Computed values

At the PET-OMAD-S (machine-learned potential) level, Nb₂CrCu in Fm3̄m shows a polycrystalline shear modulus in the Voigt-Reuss-Hill approximation of 23.86 GPa, a Hill-averaged Young's modulus of 68.52 GPa, an elastic tensor component C11 of 198.7 GPa, an elastic tensor component C12 of 168.0 GPa, an elastic tensor component C44 of 32.05 GPa and a νH of 0.436. At the DFT (PBEsol) level, LuNbO₄ in Cmcm shows a polycrystalline shear modulus in the Voigt-Reuss-Hill approximation of 33.05 GPa, a Hill-averaged Young's modulus of 85.29 GPa, a νH of 0.290, a longitudinal wave speed cL in a polycrystal of 4.336 km/s and a transverse acoustic velocity vT in polycrystalline form of 2.357 km/s. At the PET-OMAD-S (machine-learned potential) level, B2Al4P3As3 in P3m1 shows a polycrystalline shear modulus in the Voigt-Reuss-Hill approximation of 42.81 GPa, a Hill-averaged Young's modulus of 110.0 GPa, an elastic tensor component C11 of 130.2 GPa, an elastic tensor component C12 of 55.52 GPa, an elastic tensor component C13 of 49.05 GPa and an elastic tensor component C33 of 215.5 GPa. According to DFT (PBEsol), InGa3Al2N6 in P-4m2 has a polycrystalline shear modulus in the Voigt-Reuss-Hill approximation of 95.85 GPa, a Hill-averaged Young's modulus of 244.6 GPa, an elastic tensor component C11 of 344.5 GPa, an elastic tensor component C12 of 56.94 GPa and an elastic tensor component C13 of 145.8 GPa.